formula & case & method & remark & quadrupole coupling C_Q of ¹¹⁵In [MHz] \\
\hline
non-crystalline InGaZnO$_4$ formed by cooling at 3 kelvin per picosecond & In atom (bonded to 6 O; 3.85 Å from the defect) at interstitial H (charge +1; as a hydroxyl; nearest metals Zn at 2.6 Å, Ga at 2.6 Å, Zn at 2.7 Å, In at 2.8 Å and In at 3.2 Å) & HSE06 on r2SCAN geometries & such values missed their lab check, which had only other elements; a learned potential made the glass; includes a lasting rearrangement of the glass & 281 \\